| Compound | Case | Method | Remark | Result |
|---|---|---|---|---|
| a free-standing (101) film of 12 cation layers cut from polar orthorhombic (Pca21) HfO2 | polar axis c, with 1 × (OH⁻ added on the positive face and H⁺ added on the negative face) per 36 Å² cell | r2SCAN+rVV10 | the same calculation in HSE06 missed its lab check; sensitive to the arrangement of H; the k-mesh can miss a band edge | IP (bulk VBM, P⁺ surface) 6.38 eV; ionisation energy from the bulk band edge (polarisation's negative face) 5.98 eV |
| a free-standing (100) film of 6 cation layers cut from monoclinic (P21/c) ZrO2 | with 2 HF taken up on each face per 28 Å² cell | one-shot HSE06 on r2SCAN+rVV10 orbitals and geometries | not checked against measurements; sensitive to the arrangement of H; the k-mesh can miss a band edge | average ionization potential of the two surfaces 8.67 eV; mean of the top- and bottom-surface EAs 3.18 eV; calculated VBM–CBM gap (counting any surface states) 5.5 eV |
| unsupported 7-cation-layer (100) slab cleaved from ferroelectric o-Hf<sub>0.5</sub>Zr<sub>0.5</sub>O<sub>2</sub> (Pca21) | polar axis: c, ordering: alternate Hf and Zr planes, adsorbates: none | HSE06 on r2SCAN+rVV10 geometries | this method missed its lab check; the k-mesh can miss a band edge | IP (bulk VBM, P⁺ surface) 8.52 eV; ionisation energy from the bulk band edge (polarisation's negative face) 8.77 eV |